First-principles data

We ran HISS on antimony in place of silicon close to where SiO₂ meets the polar surfaces of the 4H polytype of SiC (1.3 Å into the 4H-SiC from interface 2, the C face, (000-1), of 4H-SiC against SiO2, at a site bonded to 4 C, Fermi level at the VBM of 4H-SiC, against rhombohedral Sb and Si) (remark: one site in one model; includes a wider rearrangement of the stack; not converged with the cell's size; not checked against measurements) and found that its defect formation energy in charge state -1 is 7.02 eV. We ran rev-vdW-DF2 on CH₃CCHC on Al-terminated Ni₂Al₃(10-11) (remark: this method missed its lab check) and found that its formation energy (reference species: CH₄(g), H₂(g)) is 3.59 eV. When interstitial O near the monoclinic HfO₂(001)/amorphous SiO₂ interface (5.5 Å from interface 1 on the amorphous SiO₂ side, Fermi level at the monoclinic HfO₂ VBM, O₂ molecules as reference, 1 O neighbours (q = +2), 2 Si neighbours (q = -2)) is calculated with hybrid DFT (HSE06) (remark: one site in one model; not converged with the cell's size; its depth differs with its charge; not checked against measurements), the defect formation energy in charge state -2 is 5.21 eV. We ran r²SCAN+rVV10//rev-vdW-DF2 on SiHI2 adsorbed on Si-terminated C54-TiSi2(111) precovered with 3.9 (Cp) per nm² (slab cell with a surface area of 1.82 nm²) (remark: the same calculation in rev-vdW-DF2 missed its lab check on clean surfaces; the layer rearranges into a higher form than its reference, and a lower one may exist; an adsorbed state may be short-lived; the layer has a lower arrangement that the search missed) and found that its formation energy referenced to gas-phase HI, SiH₄ and H₂ is -1.24 eV. We ran rev-vdW-DF2 on Ni(cyclo[CCHCHCHCH])(NO) adsorbed on Al-terminated NiAl(100) (remark: this method missed its lab check; an adsorbate's ring lies on the surface, and has nearly left its metal; some starts fell apart, so it may be short-lived) and found that its formation energy referenced to solid Ni and gas-phase CH₄, NH₃, H₂O and H₂ is 5.62 eV. When CHOH(ads) on Rh(100) is calculated with optB88-vdW//rev-vdW-DF2 (remark: the same calculation in rev-vdW-DF2 missed its lab check), the formation energy referenced to gas-phase CH₄, H₂O and H₂ is 0.93 eV. When HCO on Mo(321) in the presence of preadsorbed acac (1.8 ligands/nm²) (1.67 nm² cell, acac: acetylacetonate) is calculated with rev-vdW-DF2 (remark: this method missed its lab check on clean surfaces; the layer has a lower arrangement that the search missed), the formation energy referenced to gas-phase CH₄, H₂O and H₂ is 0.17 eV. When O at an interstitial site in amorphous In-Ga-Zn oxide (In:Ga:Zn = 1:1:2 at. ratio) (where the defect of charge 0 is a peroxide species, first O coordinated to Ga at 1.93 Å and Zn at 2.04 Å, second to Ga at 1.89 Å and Zn at 1.97 Å, E_F at the bottom of the conduction band, with respect to 1/2 O₂) is calculated with DFT (r2SCAN) (remark: a learned potential made the glass; not checked against measurements, and a related check on crystals missed; one site in one model; includes a lasting rearrangement of the glass; the holes would rather be in the valence band), the formation energy in charge state 0 is 0.81 eV. When atomic H adsorbed on Al-terminated γ-TiAl(110) precovered with 4.4 N(CH3)2 per nm² (slab cell with a surface area of 1.37 nm²) is calculated with optB88-vdW//rev-vdW-DF2 (remark: the same calculation in rev-vdW-DF2 missed its lab check on clean surfaces), the formation energy w.r.t. H₂ gas is -0.80 eV and the ΔΔE_ads vs. clean surface (positive = weaker binding) is -0.25 eV. We ran hybrid DFT (HSE06) on the C interstitial near the Al₂O₃/4H-SiC(0001) interface (0.5 Å into the amorphous Al2O3 from interface 2, the C face, (000-1), of 4H-SiC against Al2O3, bonded to 1 C + 3 Si at charge +2, bonded to 2 Al + 1 C + 1 Si at charge -4, Fermi level at the VBM of 4H-SiC, against graphite) (remark: one site in one model; includes a wider rearrangement of the stack; involves a charge that breaks a bond of the interface's own; the defect moves or rebonds away from this site; not checked against measurements) and found that its defect formation energy in charge state -4 is 10.79 eV. When Ga-vacancy defect near the interface of a pseudomorphically strained Al₀.₅Ga₀.₅N epilayer on GaN(0001) (4.1 Å into the Al0.5Ga0.5N from interface 1, the Ga face, (0001), of GaN against Al0.5Ga0.5N, at a site bonded to 4 N, Fermi level at the VBM of GaN, against α-Ga) is calculated with HISS (remark: one site in one model; a broken-symmetry spin state; a hybrid's energy for a metal is a doubtful reference; not checked against measurements), the defect formation energy in charge state +1 is 6.68 eV. When HCOO on Ru(0001) with 1.3 hfac nm⁻² preadsorbed (1.59 nm² cell, hfac: hexafluoroacetylacetonate) is calculated with rev-vdW-DF2 (remark: this method missed its lab check on clean surfaces), the formation energy referenced to gas-phase H₂O, CH₄ and H₂ is 0.55 eV.